Calculated properties

Within r²SCAN, an O atom (bonded to 3 In and 1 Zn; 3.77 Å from the defect) at an O vacancy holding one H (charge -1; as H on metal; the missing O was bonded to 3 In and 1 Zn; nearest metals In at 1.7 Å, Zn at 2.0 Å, Zn at 2.2 Å, Zn at 2.7 Å and Zn at 3.0 Å) in amorphous indium zinc oxide with an atomic In:Zn ratio of 1:3 (remark: such values missed their lab check; a learned potential made the glass; it may ionize in a larger cell; metals trap two of the electrons, and in HSE06 such forms are almost never as stable as charge +1; the sign means little, as η is near 1) is found to have a quadrupole coupling C_Q of ¹⁷O of -3.80 MHz and a field-gradient asymmetry η of 0.97.
CpH adsorbed on bare Ir(111) (coverage 0.98 per nm², intact) was studied in r2SCAN+rVV10, where its deformation energy of the surface equals 0.30 eV, its deformation energy of the adsorbate equals 2.40 eV, its interaction energy of the deformed adsorbate and surface equals -5.31 eV and its nonlocal dispersion term of the adsorption energy equals -0.63 eV.
Within GGA-PBEsol, Mg_Al in a-Al₂O₃ between molybdenum electrodes with (110) surfaces (2.9 Å from the electrode's outer plane at interface 1, at a site bonded to 4 O, 8.9×10¹³ per cm²) (remark: one site in one model; includes another atom's leaving its site) is found to have a number of Bader electrons that the electrode gains from the defect of -0.33 and a Bader charge of the Mg atom of 1.73 e.
substitutional Al on the Ni site at the 52.2° Σ75 (3 4̄ 0)/(2 1̄1 10) asymmetric grain boundary in CsCl-type NiAl (lowest arrangement found, 3.25 antisite atoms per nm²) was studied in r²SCAN (remark: not checked against measurements), where its segregation energy from a substitutional site in bulk NiAl (negative if bound) (mean per antisite atom) equals -1.39 eV.